Simulation summary

formula, system, functional, remark, electric quadrupole coupling constant C_Q of the O-17 nucleus [MHz]
"amorphous mixed oxide of indium, gallium and zinc in the atomic proportions 1:3:6", "O atom (bonded to 1 Ga and 3 Zn; 3.00 Å from the defect) at interstitial H (charge -1; as H on metal; nearest metals Ga at 1.6 Å, Zn at 1.9 Å, Zn at 2.6 Å, Ga at 2.7 Å and Ga at 3.1 Å)", HSE06 on r2SCAN geometries, such values missed their lab check; a learned potential made the glass; usually not the lowest form at this charge, 2.63
a-InGaZnO4 cooled at a rate of 3 × 10¹² K/s, "O atom (bonded to 2 In and 2 Ga; to 1 In, 2 Ga and 1 Zn without the defect; 3.91 Å from the defect) at interstitial H (charge +1; as a hydroxyl; nearest metals In at 2.3 Å, Zn at 2.4 Å, Zn at 2.4 Å, Ga at 2.7 Å and In at 2.8 Å)", HSE06 on r2SCAN geometries, such values missed their lab check; a learned potential made the glass; includes a lasting rearrangement of the glass, -4.72